Compound	Symmetry	Case	Functional	Remark	Result	measured
spinel SnZn₂O₄	-	-	LDA	-	calculated largest gap near E_F 0.565 eV; calculated energy gap between occupied and unoccupied states 0.565 eV	-
orthorhombic BeBrCl	#46	-	rSCAN	doubtful: it includes the strain energy of another functional's geometry	energy relative to the composition-weighted average of BeCl₂ and BeBr₂ in their Ibam forms 1.955 meV/atom	-
Ba2LaTaO6	C2/m	-	SevenNet-0 (machine-learned potential)	-	cell volume per atom 16.6 Å^3/atom	-
monoclinic MnCdCl₄	#12	ultrathin sheet, N = 2 layers	LDA	-	conduction band minimum below the vacuum level 4.86 eV	-
rhombohedral InTlLi₅(112̄0)	#160	d_slab = 4.6 Å	r2SCAN	doubtful: it includes the strain energy of another functional's geometry	surface energy σ 0.65 J m-2	-
triclinic Ti₂ZrHfN₄O₂	#1	-	HSE06	doubtful: it includes the strain energy of another functional's geometry	energy relative to the composition-weighted average of ZrTiN₂O and HfTiN₂O in their Cc forms 0.365 meV/atom	-
Pb4SnSeTe4	R3m	(11-20) surface, 4.5 Å film	PET-OMAD-S (machine-learned potential)	-	surface energy σ 0.24 J m-2	-
tetragonal ordered Cd₀.₅Hg₀.₅Te	#115	-	RPBE	-	energy relative to the composition-weighted average of CdTe and HgTe in their F4̄3m forms 4.601 meV/atom	-
Mo2SSe2Te	P21/m	neutral Te vacancy, 24-atom cell, from the pure elements	PBE+D3(BJ)	-	E_form 2.54 eV	-
rhombohedral InZnScO₄	#160	neutral Zn self-interstitial (Znᵢ), 28-atom simulation cell	PBE	-	calculated largest gap near E_F 1.528 eV; calculated energy gap between occupied and unoccupied states 0.018 eV	-
monoclinic ordered Zr₀.₂₅Ti₀.₇₅O₂	#8	neutral O-site vacancy (V_O) (site 7 of 8), 36 atoms per supercell, pure elements as reference	vdW-DF-C09	doubtful: it includes the strain energy of another functional's geometry	E_form 5.75 eV	-
hcp Pd	-	neutral N interstitial (Nᵢ), 36-atom simulation cell	PBEsol	doubtful	average DOS within approximately ±0.4 eV of the Fermi level 1.487 states/eV per atom	-
orthorhombic Ti₄Pb₂CaBaO₁₂	#38	-	PBE	-	isotropic aggregate V_S 2.667 km/s; θ_D^el 367.1 K	-
Heusler TiFe2Sn	Fm-3m	(110) surface, 6.3 Å film	PBE	doubtful: it includes the strain energy of another functional's geometry	surface energy σ 2.03 J m-2	-
tetragonal TiLiO₂	#141	Hf dopant on a Ti site (Hf_Ti), 1 out of 8	PBE	-	average DOS within approximately ±0.4 eV of the Fermi level 0.311 states/eV per atom	-
zinc-blende Si₀.₅Ge₀.₅(110)	-	H-terminated 3.9 Å slab	LAK	-	ionization potential 5.24 eV	-
Th3Si2	P4/mbm	(101) surface, 3.6 Å film	r2SCAN	-	E_vac − E_F 3.07 eV	-
trigonal ordered Mg₀.₅Cd₀.₅S(112̄0)	#156	d_slab = 6.1 Å	HSE06@PBE	-	ionization potential 6.88 eV	-
trigonal ordered Ga₀.₂₅Al₀.₇₅N	#156	C dopant on a N site (C_N) (site 4 of 4), +3% equibiaxial strain parallel to (0001), C doping level 6.25%	PBEsol	-	unit-cell edge length a 3.224 Å; lattice constant c 9.934 Å; average of the 4 shortest interatomic distances from the doping site 1.975 Å; volumetric strain based on volume per atom 0.216 %	-
cubic MgLa₃(111)	#221	d_slab = 8.7 Å	PBEsol	-	surface energy σ 0.83 J m-2	-
monoclinic Ba₂H₆CoO₆	#14	-	r2SCAN	-	largest atomic spin magnetic moment 2.527 μ_B	-
MnGa4	Im-3m	neutral Ga vacancy, 30-atom cell	PBE	-	average DOS within approximately ±0.4 eV of the Fermi level 0.298 states/eV per atom; total magnetic moment per cell 0.000 μ_B; largest atomic spin magnetic moment 1.025 μ_B	-
MoN	P3m1	neutral O interstitial, 36-atom cell, Mo-rich	PBEsol	-	E_form 3.71 eV	-
hexagonal ordered W₀.₅Mo₀.₅Se₂	#187	Bi dopant on a Mo site (Bi_Mo), 1 out of 4	PET-OMat-S+D3(BJ) (machine-learned potential)	-	energy of substitution 4.73 eV	-
Bi₂SbAsSe₃Te₃	-	ultrathin sheet	PBE	doubtful: it includes the strain energy of another functional's geometry	E_mix (reference: Bi₂Sb₂Se₃Te₃ and Bi₂As₂Se₃Te₃ sheets of the same type) -0.136 meV/atom	-
cooperite (PtS)	-	-	PET-OMat-S (machine-learned potential)	-	bulk modulus B 113 GPa	-
Al2O3	R-3	P substituting for O, 1 in 24	r2SCAN	doubtful	energy of substitution 9.57 eV	-
HfTiO4	I41md	-	PBEsol	-	static ε_r 141.8	HfTiO4 (Pbcn): static permittivity 33.3 (ceramic, quenched (high) form)
tetragonal Pd₂BaP₂	#123	La dopant on a Ba site (La_Ba), La doping level: 25%	WC	-	average DOS within approximately ±0.4 eV of the Fermi level 0.343 states/eV per atom	-
hexagonal ordered Zr₀.₅Ti₀.₅N	#187	-	LDA	doubtful	Fermi velocity averaged over the Fermi surface 4.159 10⁵ m/s	-
hcp Al	#194	substitutional Cd dopant (Cd_Al), 1 out of 48	r2SCAN	-	energy of substitution 0.93 eV	-
TiW2HfSi4	Pmm2	Ge substituting for Si (next to 2 Hf, 6 Si, 1 Ti and 3 W), 12.5% Ge	r2SCAN	doubtful: the cells may differ in a second way, such as a distortion that only some of them made, so their differences needn't come from the stated change	unit-cell edge length a 3.038 Å; unit cell dimension b 7.844 Å; lattice constant c 5.254 Å; average of the 12 shortest interatomic distances from the doping site 2.865 Å; volumetric strain based on volume per atom 0.786 %	-